Si nitride Si-N scission by H3PO4 (SiF3-NHSiF3 cluster, aqueous phase), associative attack at 1 molar etchant, with 3 more water molecules included explicitly; ωB97M-V/SMD//B3LYP-D4 (remark: this method missed its lab check); Eel(INT3, adduct) − Eel(separated reactants): -99.0 kJ mol⁻¹; electronic energy of the fourth transition state relative to the separated reactants (Si-N breaks and H transfer): -67.5 kJ/mol; electronic energy ΔE of the product complex referenced to the free reactants: -91.3 kJ mol⁻¹